Simulation summary

Calculations on RbNiPdF6 (space group C2, no. 5) with r2SCAN+U yield a total magnetic moment per atom of 0.33 μ_B/atom. With r2SCAN+rVV10, we obtain for La6NTe5 (space group C2/m, no. 12) a worst-axis ρ0λ of 27.4 ×10⁻¹⁶ Ω m². Calculations on Ca2NiSn2 (space group Pmmn) with r2SCAN meta-GGA yield an average Bader volume of Ca of 15.4 Å^3, an average Bader volume of Ni of 20.8 Å^3 and an average Bader volume of Sn of 36.1 Å^3. Calculations on ScInSn2 (space group P4/mmm, no. 123) with r2SCAN meta-GGA yield a D(EF) with spin-orbit interaction of 0.45 per eV per atom. Calculations on Ba2Pt6SnGe (space group C2/m, no. 12) with r2SCAN meta-GGA yield a real part of the dielectric constant at a wavelength of 633 nm of 0.32 and an imaginary permittivity ε″ at 633 nm of 20. Calculations on EuRu2GeAs (space group I4mm, no. 107) with r2SCAN meta-GGA yield a magnitude of the Ru quadrupole coupling constant of 33.8 MHz, a highest NQR transition frequency for Ru of 9.96 MHz, a Ge-site Vzz of 10.5 ×10²¹ V/m², a η of the EFG at Ge of 0.00, a magnitude of the Ge quadrupole coupling constant of 49.8 MHz and a highest NQR transition frequency for Ge of 8.29 MHz. Calculations on Rb3Ce2ScS6 (space group C2/m, no. 12) with r2SCAN+rVV10 yield an average Bader volume of Rb of 27.6 Å^3, an average Bader volume of Ce of 20.5 Å^3, an average Bader volume of Sc of 10.7 Å^3 and an average Bader volume of S of 33.0 Å^3. Calculations on V10Ge6N (space group P-31m) with r2SCAN meta-GGA yield a bulk modulus of 121 GPa. Calculations on RbHgRhCl6 (space group P312, no. 149) with r2SCAN+rVV10 yield a Rb 4p PDOS per atom integrated over occupied states of 6.0, a centroid of the occupied Rb 4p PDOS (E_VBM = 0) of -9.39 eV, a Hg 5d PDOS per atom integrated over occupied states of 10, a centroid of the occupied Hg 5d PDOS (E_VBM = 0) of -5.47 eV, a Rh 4d PDOS per atom integrated over occupied states of 7.6 and a centroid of the occupied Rh 4d PDOS (E_VBM = 0) of -2.00 eV. With r2SCAN meta-GGA, we obtain for YCuPb (space group P63mc, no. 186) an imaginary part of the interband dielectric function at 3 eV of 13 and an imaginary part of the interband dielectric function at 5 eV of 8.8. Calculations on Rb2CdNp3O12 (space group C2/c, no. 15) with r2SCAN meta-GGA yield a total magnetic moment per atom of 0.06 μ_B/atom. With r2SCAN meta-GGA, we obtain for Sc4RhGa3 (space group P4/mmm, no. 123) a ΔHf of -0.75 eV/atom. With r2SCAN meta-GGA, we obtain for HfCu2P2 (space group P-3m1) a L* of 71, an a* value of 0.00, a b* (CIELAB color) of -3 and a C* (CIELAB color) of 3. With r2SCAN meta-GGA, we obtain for Zr4AlAs (space group P4/mcc, no. 124) an average Bader volume of Zr of 19.4 Å^3, an average Bader volume of Al of 22.2 Å^3 and an average Bader volume of As of 22.2 Å^3. Calculations on Rb2BaPt2(CN)8 (space group P4/mmm, no. 123) with r2SCAN meta-GGA yield an electron effective mass for density of states calculations of 0.64 m₀, a Nc at 300 K of 1.3e+19 cm⁻³, an energy distance from the lowest conduction band to the next of 2.54 eV, an effective mass of a hole (m*h) of 0.78 m₀, a m*_DOS,h of 5.3 m₀ and an effective DOS Nv (T = 300 K) of 3e+20 cm⁻³. Calculations on Ca2InGa3Al4 (space group P-4m2, no. 115) with r2SCAN meta-GGA yield an avg. Bader charge (Ca) of 1.39 e, an avg. Bader charge (In) of -1.05 e, an avg. Bader charge (Ga) of -1.80 e and an avg. Bader charge (Al) of 0.92 e. Calculations on C13H10BrNO2 (space group P-1) with r2SCAN+rVV10 yield a closest H–O contact distance of 1.01 Å, a closest H–N contact distance of 1.02 Å, a closest C–H contact distance of 1.08 Å, a closest C–O contact distance of 1.25 Å, a closest C–N contact distance of 1.37 Å and a C–C nearest-neighbor distance of 1.38 Å. Calculations on Cu2MgSiSeS3 (space group Cm) with r2SCAN meta-GGA yield an energy spacing of the two uppermost valence bands of 0.01 eV. With r2SCAN meta-GGA, we obtain for Sc3Hf4Zr2 (space group P-1) a closest Hf–Zr contact distance of 2.87 Å, a closest Sc–Hf contact distance of 2.88 Å, a Hf–Hf nearest-neighbor distance of 2.91 Å, a Zr–Zr nearest-neighbor distance of 2.93 Å and a Sc–Sc nearest-neighbor distance of 3.11 Å. Calculations on MnAl2Br2Cl6 (space group C2/m, no. 12) with r2SCAN+U+rVV10 shifted to the HSE06 gap yield a refractive index along the b axis at 589 nm of 1.69, a refractive index along the a axis at 589 nm of 1.74 and a refractive index along c* at a wavelength of 589 nm of 1.77. With r2SCAN meta-GGA, we obtain for Sc2Au3In5 (space group Cmc21, no. 36) a worst-axis ρ0λ of 59.1 ×10⁻¹⁶ Ω m². With r2SCAN+U+rVV10 shifted to the HSE06 gap, we obtain for Cs2MgMnBr6 (space group R-3m) a photon energy at which the direct absorption coefficient reaches 1 μm⁻¹ of 4.96 eV, a theoretical energy difference ΔE (absorption onset minus band gap) of 0.75 eV, a photon energy at which the direct absorption coefficient reaches 10 μm⁻¹ of 5.32 eV, a direct optical absorption coefficient α at λ = 589 nm of 0.00 per μm and a limiting efficiency of a 0.5-micrometre-thick solar cell based on the direct absorption spectrum of 0.0 %. Calculations on Tl3Ca2USe6 (space group C2/m, no. 12) with HSE06 hybrid DFT yield a theoretical band gap Eg of 1.66 eV. With r2SCAN meta-GGA, we obtain for Co3Ga2 (space group P4/mmm, no. 123) a ΔHf of -0.13 eV/atom.